First-principles data

At the HSE12+SOC level, Zr2PdN (R-3m, No. 166) (constrained to the Ti2PdN lattice) shows a density of states within about 0.2 eV of the Fermi level of 0.363 states/eV per atom and a mean Fermi velocity of 4.860 10⁵ m/s.

According to LDA, ZrInSe (P4/nmm, No. 129) has a density of states within about 0.2 eV of the Fermi level of 0.499 states/eV per atom.

At the r2SCAN level, InAlGe2 (P4/mmm) (remark: doubtful) shows a density of states within about 0.2 eV of the Fermi level of 0.364 states/eV per atom and a mean Fermi velocity of 11.17 10⁵ m/s.

According to r2SCAN+rVV10, BaRh2Sn (R-3m) has a density of states within about 0.2 eV of the Fermi level of 0.676 states/eV per atom and a mean Fermi velocity of 4.148 10⁵ m/s.

At the MS1 level, PdAuNiSn2 (P3m1) shows a density of states within about 0.2 eV of the Fermi level of 0.391 states/eV per atom.

According to AM05, W2Cr3Fe (Amm2) has a density of states within about 0.2 eV of the Fermi level of 0.987 states/eV per atom, a spin polarisation near the Fermi level of 34.94 % and a largest spin moment on one atom of 1.744 μB.

According to HSE06, Y2NiAg (Amm2) has a density of states within about 0.2 eV of the Fermi level of 0.519 states/eV per atom and a mean Fermi velocity of 5.006 10⁵ m/s.

According to vdW-DF3-opt2, PtSnO (P3m1) has a density of states within about 0.2 eV of the Fermi level of 0.356 states/eV per atom and a mean Fermi velocity of 3.478 10⁵ m/s.

According to PBEsol+SOC, Eu2O2Se (P-3m1) has a density of states within about 0.2 eV of the Fermi level of 1.801 states/eV per atom, a largest spin moment on one atom of 6.060 μB and a largest orbital moment on one atom, in size of 0.949 μB.

According to HSE12s, SrPdAg4 (P-6m2, No. 187) has a density of states within about 0.2 eV of the Fermi level of 0.272 states/eV per atom.

According to PBEsol, Ir2NiGa (P4/mmm, No. 123) has a density of states within about 0.2 eV of the Fermi level of 0.787 states/eV per atom, a mean Fermi velocity of 3.358 10⁵ m/s, a shear modulus (Hill average) of 93.26 GPa, a Young's modulus (Hill average) of 251.6 GPa, an elastic constant C11 of 472.6 GPa and an elastic constant C12 of 112.6 GPa.

At the r2SCAN level, Sc2Co3Ga (R-3m, No. 166) (at 10 GPa) shows a density of states within about 0.2 eV of the Fermi level of 1.045 states/eV per atom.

At the mBEEF level, HfVInN (P-3m1, No. 164) (constrained to the HfTiInN lattice) shows a density of states within about 0.2 eV of the Fermi level of 0.515 states/eV per atom.

At the LDA level, FeRh2In (P4/mmm, No. 123) (at 3 GPa) shows a density of states within about 0.2 eV of the Fermi level of 1.014 states/eV per atom, a mean Fermi velocity of 2.032 10⁵ m/s, a spin polarisation near the Fermi level of -72.67 % and a largest spin moment on one atom of 3.036 μB.

At the SCAN+rVV10 level, Cd2Pb2AsP2Sb (C2) shows a density of states within about 0.2 eV of the Fermi level of 0.042 states/eV per atom.

At the PBEsol level, BaMgPd2Zn2 (P-3m1, No. 164) (+0.5% biaxial strain parallel to (11-20)) shows a density of states within about 0.2 eV of the Fermi level of 0.418 states/eV per atom, an energy relative to the unstrained cell of 0.280 meV/atom and a mean in-plane stress, positive in tension of 0.372 GPa.

At the r2SCAN+rVV10 level, ordered PbGe0.5Si3.5 (R3m, No. 160) (constrained to the Sn2GeSi7 lattice) shows a density of states within about 0.2 eV of the Fermi level of 0.095 states/eV per atom.

According to LDA, ordered WGe0.5Si1.5 (C2, No. 5) has a density of states within about 0.2 eV of the Fermi level of 0.363 states/eV per atom.

According to r2SCAN, Au3AgZn4 (R-3m, No. 166) (+2.25% shear deformation between [0001] and [11-20]) has a density of states within about 0.2 eV of the Fermi level of 0.228 states/eV per atom, an energy relative to the unstrained cell of 0.354 meV/atom and a shear stress of 0.373 GPa.

According to r2SCAN, LaAgZn2Al (Imm2, No. 44) has a density of states within about 0.2 eV of the Fermi level of 0.603 states/eV per atom, a Drude plasma energy (mean over directions) of 4.725 eV and a resistivity times mean free path, ρλ (mean over directions) of 12.86 10⁻¹⁶ Ω m².

According to SCAN, Ba2PtSi (R3m, No. 160) has a density of states within about 0.2 eV of the Fermi level of 0.751 states/eV per atom and a mean Fermi velocity of 2.808 10⁵ m/s.

According to LDA, 3R-niobium(IV) sulfide (R3m, No. 160) (+2.25% shear deformation between [11-20] and [1-100]) has a density of states within about 0.2 eV of the Fermi level of 0.875 states/eV per atom, a mean Fermi velocity of 2.565 10⁵ m/s, an energy relative to the unstrained cell of 1.825 meV/atom and a shear stress of 1.452 GPa.

According to HSE06, Cr2Ta2C3 (C2/m, No. 12) (+3% biaxial strain parallel to (010)) has a density of states within about 0.2 eV of the Fermi level of 0.276 states/eV per atom, an energy relative to the unstrained cell of 33.95 meV/atom and a mean in-plane stress, positive in tension of 16.11 GPa.

According to vdW-DF3-opt2, AgYGaSn (Pmmm, No. 47) has a density of states within about 0.2 eV of the Fermi level of 0.387 states/eV per atom and a mean Fermi velocity of 7.468 10⁵ m/s.

At the PBEsol level, Mg2CdPt3Zn2 (Immm, No. 71) shows a density of states within about 0.2 eV of the Fermi level of 0.265 states/eV per atom, a shear modulus (Hill average) of 57.68 GPa, a Young's modulus (Hill average) of 151.7 GPa, a Poisson's ratio (Hill average) of 0.315, a longitudinal speed of sound in a polycrystal of 4.243 km/s and a transverse speed of sound in a polycrystal of 2.204 km/s.

At the HSE06 level, MoRuCu (I4mm, No. 107) (constrained to the TaRuCu lattice) shows a density of states within about 0.2 eV of the Fermi level of 0.878 states/eV per atom and a mean Fermi velocity of 2.836 10⁵ m/s.

At the HISS+SOC level, WPt2 (I4/mmm, No. 139) shows a density of states within about 0.2 eV of the Fermi level of 0.252 states/eV per atom.

At the r2SCAN level, Co4PtNi (P6/mmm, No. 191) (at 12 GPa) shows a density of states within about 0.2 eV of the Fermi level of 0.747 states/eV per atom, a spin polarisation near the Fermi level of -66.37 % and a largest spin moment on one atom of 2.049 μB.

According to optB88-vdW, Mg3RuNi2In3 (P-62m, No. 189) has a density of states within about 0.2 eV of the Fermi level of 0.536 states/eV per atom.

According to HSE06, Zr2N2Te (P63/mmc, No. 194) (at 15 GPa) has a density of states within about 0.2 eV of the Fermi level of 0.035 states/eV per atom.

According to SCAN, PdAu3 (I4/mmm, No. 139) has a density of states within about 0.2 eV of the Fermi level of 0.296 states/eV per atom and an energy relative to the Pmm2 structure of -39.05 meV/atom.

At the HSE06 level, V5S4 (I4/m) shows a density of states within about 0.2 eV of the Fermi level of 0.373 states/eV per atom.